Simulation summary

- alpha-Al2O3 (R-3c, No. 167), C interstitial, charge 0: r2SCAN meta-GGA (remark: such values missed their lab check, which had only other elements) initial-state Al 2p BE shift vs. pristine bulk (one atom, 1.9 Å from defect center) -0.77 eV, initial-state Al 2p BE shift vs. pristine bulk (one atom, 2.0 Å from defect center) -0.57 eV, initial-state Al 2p BE shift vs. pristine bulk (one atom at 2.3 Å from the defect center, lower-valued of 2 distinct environments there) 0.05 eV, initial-state Al 2p core-level shift (CLS, binding-energy scale) from pristine bulk for one atom in the shell 2.3 Å from the defect center, higher in value of the shell's 2 site classes 0.47 eV, initial-state Al 2p BE shift vs. pristine bulk (one atom, 2.9 Å from defect center) 0.11 eV